{"compound": "0.5 ML O(3-fold hollow)/Mo(110)-(2×1)", "system": "surface Mo atom (bonded to O, H and 10 Mo; 1.2 Å below the adsorbate-free surface's top heavy atom) beside the adsorbed product of the step SiH3(NiPr2) → SiH3* + NiPr2*, coverage 0.89 per nm²", "method": "r2SCAN on r2SCAN+rVV10 geometries", "remark": "the product may have lower forms", "ground-state q_Bader(Mo) [e]": 0.38, "QTAIM charge of Mo in the presence of the core hole, including the hole's charge [e]": -0.07}
{"compound": "extra Mo atom in borophosphosilicate glass with 3 B and 2 P per 14 Si", "system": "charge +2, mean over cells' lowest sites", "method": "DFT-r2SCAN", "remark": "the glass is a bond-switching model", "atoms-in-molecules (AIM) charge on Mo [e]": 1.54, "spin moment of the whole cell (N↑ − N↓) [Bohr magnetons]": 4}